Computed values

bixbyite In2O3 (Ia-3), Al on In's site next to N on O's site, charge 0, C1 symmetry | r²SCAN | N–Al bond length at the defect 2.006 Å | interatomic distance d_Al–O from the defect Al, averaged over 5 adjacent O atoms 1.988 Å | total spin moment m_spin 1 μB